DFT results

lithium hexafluoromolybdate(IV) (P312, #149), (0001) biaxial strain, ε = -1% by rSCAN => DOS within ~0.2 eV of E$_F$ 0.852 states/eV per atom, degree of spin polarisation around E$_F$ 100 %, maximum local spin moment 1.720 Bohr magnetons
IrBi₂ (#12) by DFT-PBEsol => lowest zone-center optical phonon frequency (negative if imaginary) 56.18 cm^-1
InOBr (Pmmn), on the lattice of TlOBr by evGW@r²SCAN => calculated min. direct gap 4.386 eV
SnV$_2$S$_2$Se$_4$ (C2/m, #12) by HSE06+D3(BJ) => calculated bandgap energy 0.00 eV